Simulation summary

* Ag-doped (10-12)[1-210] symmetric tilt grain boundary in hcp Ru, segregant areal density 1.46 nm^-2: DFT (r2SCAN) (remark: this method missed its lab check) E_seg at the most stable site (reference: most stable site in bulk Ru, negative = bound) -0.64 eV